{"formula": "ZrIrCo", "sg": "Imma", "case": "-1.5% biaxial strain in the (010) plane", "xc": "PET-OMat-S (machine-learned potential)", "energy relative to the unstrained cell [meV/atom]": 8.139, "mean in-plane stress, positive in tension [GPa]": -5.798}
{"formula": "Au2CoSn", "sg": "P4/mmm", "xc": "r2SCAN meta-GGA", "net magnetic moment [μB/atom]": 0.49}
{"formula": "Fe3Ir2Pt4Ni3", "sg": "P2/m", "xc": "EV93", "net magnetic moment [μB/atom]": 1.24}
{"formula": "TaMo2", "sg": "Fd-3m", "xc": "DFT (PBEsol)", "Poisson's ratio (Hill average)": 0.395, "longitudinal speed of sound in a polycrystal [km/s]": 5.124, "transverse speed of sound in a polycrystal [km/s]": 2.139, "elastic Debye temperature [K]": 282.2}
{"formula": "YAs", "sg": "Pm-3m", "case": "on the lattice of YSb", "xc": "rMS-RPBEl", "computed band gap [eV]": 0.00}
{"formula": "MnCu3Zn4", "sg": "P4/mmm", "case": "+0.75% biaxial strain in the (100) plane", "xc": "DFT (PBEsol)", "net magnetic moment [μB/atom]": 0.32}
{"formula": "HfTaSi3C5", "sg": "Cm", "xc": "r2SCAN meta-GGA", "density of states within about 0.2 eV of the Fermi level [states/eV per atom]": 0.174}
{"formula": "In2SnS", "sg": "P1", "xc": "SevenNet-0 (machine-learned potential)", "shear modulus (Hill average) [GPa]": 5.24, "Young's modulus (Hill average) [GPa]": 14.57, "highest zone-centre vibration of the computed cell [cm⁻¹]": 252.4, "energy relative to the I-42d order [meV/atom]": -18.13, "Poisson's ratio (Hill average)": 0.391, "longitudinal speed of sound in a polycrystal [km/s]": 2.469}